First-principles data

| formula | space group | case | functional | result |
|---|---|---|---|---|
| B2 RhAl | Pm-3m | +2% uniaxial strain along [110] | v2-sregTM | density of states N(E) averaged over approximately EF ± 0.2 eV 0.298 states/eV per atom; avg. Fermi velocity vF 5.280 10⁵ m/s |
| Al3N2P | P3m1 | - | DFT-r2SCAN | density of states N(E) averaged over approximately EF ± 0.2 eV 0.083 states/eV per atom |
| InCa3O | Pm-3m | - | DFT-HSE06 | density of states N(E) averaged over approximately EF ± 0.2 eV 0.528 states/eV per atom |
| Mo4W2TaNb | P4/mmm | - | DFT-r2SCAN | density of states N(E) averaged over approximately EF ± 0.2 eV 0.437 states/eV per atom |
| AlNiCu | Imma | - | r2SCAN+rVV10 | density of states N(E) averaged over approximately EF ± 0.2 eV 0.478 states/eV per atom |
| Sn5C | I-4m2 | - | DFT-HSE06 | density of states N(E) averaged over approximately EF ± 0.2 eV 0.262 states/eV per atom |
| L21-AlTiNi2 | - | - | SCAN+rVV10 | density of states N(E) averaged over approximately EF ± 0.2 eV 0.788 states/eV per atom; avg. Fermi velocity vF 3.399 10⁵ m/s |
| Rh2RuLaB | P4/mmm | - | revTPSS | density of states N(E) averaged over approximately EF ± 0.2 eV 0.705 states/eV per atom |
| TiSTe | P-6m2 | at 3 GPa | r2SCAN+D3(BJ) | density of states N(E) averaged over approximately EF ± 0.2 eV 0.674 states/eV per atom; spin polarization ratio near the Fermi energy 26.65 %; maximum local spin moment 0.138 Bohr magnetons |
| AlInZr2 | P4/mmm | biaxially strained by +0.5% in the (100) plane | DFT-r2SCAN | density of states N(E) averaged over approximately EF ± 0.2 eV 0.633 states/eV per atom; avg. Fermi velocity vF 4.251 10⁵ m/s; strain energy 0.713 meV/atom; ⟨σ∥⟩ (tension positive) 1.053 GPa |
| Mo3HfN4 | I4/mmm | - | DFT-r2SCAN | density of states N(E) averaged over approximately EF ± 0.2 eV 0.635 states/eV per atom |
| SnCuNi2 | P63/mmc | - | DFT-HSE06 | density of states N(E) averaged over approximately EF ± 0.2 eV 0.397 states/eV per atom |
| GaB2NSb2 | P3m1 | - | TASK | density of states N(E) averaged over approximately EF ± 0.2 eV 0.063 states/eV per atom |
| CoFeCaP2 | I-4m2 | - | DFT-HSE06 | density of states N(E) averaged over approximately EF ± 0.2 eV 0.233 states/eV per atom; modulus of rigidity (Hill average) 114.7 GPa; Young's modulus (Voigt–Reuss–Hill average) 266.6 GPa; elastic stiffness c11 335.8 GPa; elastic stiffness c12 78.01 GPa; elastic stiffness c13 72.59 GPa |
| AlZn3 | I4/mmm | - | WC | density of states N(E) averaged over approximately EF ± 0.2 eV 0.307 states/eV per atom; avg. Fermi velocity vF 14.18 10⁵ m/s |
| Ir2Hf2Ca | I4/mmm | - | HISS | density of states N(E) averaged over approximately EF ± 0.2 eV 0.467 states/eV per atom |